First-principles data

* KCrF6 (R-3, #148), bands: r2scan: constrained RPA (on r2SCAN's bands without spin) cRPA Hubbard U for the frontier d bands 5.8 eV, intra-atomic exchange parameter J_cRPA for the frontier d states 0.44 eV, cRPA U/W ratio of the frontier d bands 23.34, energy needed to transfer an electron from one ion to another, normalized by its orbitals' broadening from hopping 19.14
* hedenbergite (CaFeSi2O6), bands: r2scan: constrained RPA (on r2SCAN's bands without spin) cRPA Hubbard U for the frontier d bands 6.3 eV, intra-atomic exchange parameter J_cRPA for the frontier d states 0.59 eV, cRPA U/W ratio of the frontier d bands 2.28
* ZrVO4 (P2/c), bands: r2scan: constrained RPA (on r2SCAN's bands without spin) cRPA Hubbard U for the frontier d bands 3.2 eV, intra-atomic exchange parameter J_cRPA for the frontier d states 0.39 eV, cRPA U/W ratio of the frontier d bands 2.15, energy needed to transfer an electron from one ion to another, normalized by its orbitals' broadening from hopping 2.82